Computed values

| Compound | System | Functional | Remark | ⁷¹Ga quadrupolar coupling constant C_Q [MHz] | Quadrupole asymmetry parameter η |
|---|---|---|---|---|---|
| amorphous InGaZnO4 of low density (4.75 g/cm³) | Ga atom (bonded to 5 O; 3.94 Å from the defect) at interstitial H (charge -1; as a hydroxyl; nearest metals Ga at 2.4 Å, Zn at 2.6 Å, In at 2.6 Å, Ga at 3.0 Å and Ga at 3.1 Å) | r2SCAN meta-GGA | such values missed their lab check; a learned potential made the glass; metals trap two of the electrons, and in HSE06 such forms are almost never as stable as charge +1; includes a lasting rearrangement of the glass | -8.3 | 0.59 |